Simulation summary

## KO₈P₂Sb in R3̄
DFT (r2SCAN) results
high-frequency dielectric constant ε∞: 2.63
ionic dielectric constant: 4.55
optical index n: 1.62
birefringence: 0.024
sub-gap reflectivity R: 0.056
electronic polarizability αe: 14.1 Å³ per formula unit

## MoS₄W in P6̄m2, p-type conduction
HSE06 + SOC results
thermopower at 900 K for a doping level of 1e+18 cm⁻³: 588 μV/K
thermopower at 900 K for a doping level of 1e+19 cm⁻³: 392 μV/K
thermopower at 900 K for a doping level of 1e+20 cm⁻³: 204 μV/K
thermopower at 900 K for a doping level of 1e+21 cm⁻³: 83 μV/K

## Al2SiS in I-42d, holes
r²SCAN + SOC results
maximum power factor per unit relaxation time (PF/τ) at room temperature: 32 ×10¹⁰ W/(m K² s)
maximum power factor per unit relaxation time (PF/τ) at 600 K: 71 ×10¹⁰ W/(m K² s)
maximum power factor per unit relaxation time (PF/τ) at 900 K: 92 ×10¹⁰ W/(m K² s)

## F₂O₄RbSSb in Pna2₁
hybrid DFT (HSE06) results
high-frequency dielectric constant ε∞: 2.59
optical index n: 1.61
birefringence: 0.092
sub-gap reflectivity R: 0.054
electronic polarizability αe: 12.0 Å³ per formula unit